hydroxyl-terminated bixbyite Y2O3(111) with 3.1 bridging OH groups per square nanometer, surface Y atom (bonded to 5 O; 1.2 Å below the surface's top heavy atom; one of 3 alike)
functional: r2SCAN ΔSCF on r2SCAN+rVV10 geometries
remark: its lab check passed, but had no case like this; less sure for a transition metal in a compound
core-level Y 3d5/2 binding-energy shift (relative to the substrate's own line): 0.10 eV
initial-state part of the Y 3d5/2 shift (relative to the substrate's own line): 0.06 eV
final-state (screening) part of the Y 3d5/2 shift (relative to the substrate's own line): 0.04 eV